Computed values

zincblende ZnS in F-43m, temperature: 300 by HSE06 hybrid DFT → κL along the highest-κL direction (BTE, HSE06, 300 K) 35.37 W/m·K, mean phonon thermal conductivity κph at 300 K for isotopically pure material (Boltzmann transport, HSE06) 39.42 W/m·K, 4ph share of the total scattering rate of heat-carrying phonons at 300 K (HSE06 phonon BTE) 17.6 %, MFP below which phonons contribute 50% of κ_lat at 300 K (HSE06, BTE) 305.0 nm, κ_lat (a axis, 300 K, HSE06 BTE) 35.37 W/m·K, κph,b (300 K, HSE06 BTE) 35.37 W/m·K; vs expt.: thermal conductivity = 27.2 W/(m K) (298 K, multispectral-grade CVD)
Ag2Ti2VO6(PO4) in Pna21 by HSE06 hybrid DFT → calculated bandgap 3.56 eV